Calculated properties

| formula | symmetry | case | method | formation energy [eV per atom] |
|---|---|---|---|---|
| Li₂Si₂O₅·10H₂O | Aea2, no. 41 | - | r2SCAN+rVV10 | -1.47 |
| Ga₅Ge₂ | C2, no. 5 | - | DFT-r2SCAN | 0.02 |
| AlB8 | Pm | - | DFT-r2SCAN | -0.02 |
| Al₂C₂O₈ | Pbam, no. 55 | - | r2SCAN+rVV10 | -1.86 |
| Mn₈Ti₃Sc | C2/m, no. 12 | - | DFT-r2SCAN | -0.09 |
| GaCoSe₃ | Pmc2₁, no. 26 | - | r2SCAN+rVV10 | -0.48 |
| Zn2SiSe4 | I-4 | - | DFT-HSE06 | -0.69 |
| MoGaCuO₅ | C2/m, no. 12 | - | DFT-r2SCAN | -1.71 |
| InS₂ | C2/m, no. 12 | spin-unpolarized | r2SCAN+rVV10 | -0.57 |
| AgBi2GaO5 | Pc | - | r2SCAN+rVV10 | -1.33 |
| Ni₃Mn₂Si₃ | P2₁/m, no. 11 | - | DFT-r2SCAN | -0.46 |
| CaMn2GeN4 | Pc | - | DFT-r2SCAN | -0.59 |
| Al₃P₃N₈ | P4₃32, no. 212 | - | DFT-HSE06 | -0.74 |
| Ga₃TiSi₂ | Pmmn, no. 59 | - | DFT-r2SCAN | -0.18 |
| FeGeS₂ | Pnma, no. 62 | - | r2SCAN+rVV10 | -0.34 |
| Ru₃ScGe | P2₁/m, no. 11 | - | DFT-r2SCAN | -0.39 |